| formula | space group | functional | cell volume per atom [Å³ per atom] |
|---|---|---|---|
| Ge3O5 | Pmmn | DFT-r2SCAN | 13.5 |
| VMn2S4 | C2/m | r2SCAN+rVV10 | 17.5 |